DFT results

Ba$_2$Fe$_2$GeO$_7$ (P2$_1$), element: O; r2SCAN, with a core hole; mean O 1s core-level binding energy from core-hole calculations 528.79 eV; span of 1s XPS binding energies over all oxygen sites 1.61 eV
Mn17Fe13O40 (P-1); r2SCAN, with a core hole; mean O 1s core-level binding energy from core-hole calculations 529.59 eV; span of 1s XPS binding energies over all oxygen sites 0.40 eV
rock-salt baria (Fm$\bar{3}$m); r2SCAN, with a core hole; mean O 1s core-level binding energy from core-hole calculations 527.19 eV; span of 1s XPS binding energies over all oxygen sites 0.00 eV
BaAu$_2$O$_4$ (I4$_1$/a); r2SCAN, with a core hole; mean O 1s core-level binding energy from core-hole calculations 528.68 eV; span of 1s XPS binding energies over all oxygen sites 0.00 eV
BaIn$_2$O$_3$ (P6$_3$22); r2SCAN, with a core hole; mean O 1s core-level binding energy from core-hole calculations 529.16 eV; span of 1s XPS binding energies over all oxygen sites 0.00 eV
Li$_4$Al$_{20}$O$_{31}$ (R3), element: O; r2SCAN, with a core hole; mean O 1s core-level binding energy from core-hole calculations 530.99 eV; span of 1s XPS binding energies over all oxygen sites 0.75 eV
Li2AlNbO4 (P63/mmc), element: O; r2SCAN, with a core hole; mean O 1s core-level binding energy from core-hole calculations 530.88 eV; span of 1s XPS binding energies over all oxygen sites 0.14 eV